Computed values

PBEsol predicts that La replacing Ta in the TaN(001) / a-SiO₂ / TaN(001) stack with 4.0 O atoms per nm² in excess (at interface 1, in the electrode monolayer next to the oxide, with 5 N–defect and 1 O–defect bonds, 8.0×10¹³ cm⁻²) (remark: one site in one model; includes another atom's leaving its site) has a Bader charge of the La atom of 1.88 e.